Calculated properties

We ran r²SCAN on SrAg2S2(0001) surface (space group P-3m1) (slab thickness = 13.8 Å) and found that its ionization potential is 4.71 eV.

When ordered Ge2.5Si1.5C(1 0 0) surface (space group Imm2) (slab thickness = 7.2 Å) is calculated with rev-vdW-DF2, the density of states within about 0.2 eV of the Fermi level is 0.316 states/eV per atom.